LDA predicts that orthorhombic SnCaSe3 in Pnma, orthorhombic has a calculated band gap of 0.3 eV. HSE06 predicts that 6H-CdI2 in P3m1 has a calculated band gap of 3.2 eV. Experimentally, CdI2 (phase not stated) has a band gap of 3.1 eV (bulk). HSE06 predicts that rhombohedral IrCsTe2 in R-3m, rhombohedral (uniaxial [0001] strain of +2.25%) has a calculated band gap of 1.6 eV. HSE06 predicts that tetragonal Ti2As in P4/nmm, tetragonal (keeping the Sc2As lattice) has a calculated band gap of 0.0 eV. B1WC gives orthorhombic TiZrGe2O8 in Immm, orthorhombic a calculated band gap of 2.8 eV. evGW0@r²SCAN predicts that trigonal AlGa2PAs2 in P3m1, trigonal (biaxially strained by -0.75% in the (0001) plane) has a calculated band gap of 1.8 eV. HISS predicts that hexagonal Ni2W in P6/mmm, hexagonal has a calculated band gap of 0.0 eV. PBEsol+DMFT predicts that LiTaRuGe in F-43m has a calculated band gap of 0.7 eV. PBEsol predicts that cubic AuScBa2O6 in Fm-3m, cubic has a calculated band gap of 1.4 eV. HSE06 predicts that triclinic ZnMgSeS in P1, triclinic (biaxially strained by +2.4% in the (001) plane) has a calculated band gap of 2.8 eV. r²SCANh predicts that NaCaLuH6 in P-6 (-1.5% biaxial strain in the (0001) plane, other dimensions held) has a calculated band gap of 4.3 eV. HSE06 predicts that monoclinic Ca2N2Se in C2/c, monoclinic (remark: doubtful: it relaxed to a cell whose proportions differ from the given one's by over 8%) has a calculated band gap of 0.3 eV. evGW0@r²SCAN predicts that orthorhombic Pb2HfGeO8 in Cmm2, orthorhombic (keeping the HfSn2GeO8 lattice) has a calculated band gap of 2.2 eV. LDA+U predicts that trigonal ZnVCaF6 in P312, trigonal has a calculated band gap of 1.7 eV. MVS predicts that hexagonal CoSc3 in P6_3/mmc, hexagonal has a calculated band gap of 0.0 eV. r2SCAN predicts that trigonal SnGe3Te4 in P3m1, trigonal has a calculated band gap of 0.0 eV. HSE06 predicts that monoclinic Au2AgTeSe3I in Cm, monoclinic (uniaxial [001] strain of +1.5%) has a calculated band gap of 1.5 eV. LDA predicts that GaAl3Sb4 in R3m has a calculated band gap of 0.7 eV. LDA gives monoclinic Sn2Au4SrBa3 in C2, monoclinic a calculated band gap of 0.0 eV. HSE06 predicts that rhombohedral AuScSe2 in R-3m, rhombohedral has a calculated band gap of 1.8 eV. rev-vdW-DF2 gives trigonal Ga2Pd2ScBa in P-3m1, trigonal a calculated band gap of 0.0 eV. HSE06 gives Sc4TiN4 in I4/m a calculated band gap of 0.0 eV. HSE06 gives ZrRh2 in Fd-3m a calculated band gap of 0.0 eV. LDA+SOC gives tetragonal ThHfCl8 in I-4m2, tetragonal a calculated band gap of 3.0 eV.